First-principles data

With DFT (r2SCAN), we obtain for a neutral La vacancy in rhombohedral LaNi3 (No. 166) (6c site (0, 0, 0.14), under La-rich conditions) an energy of formation of 1.31 eV.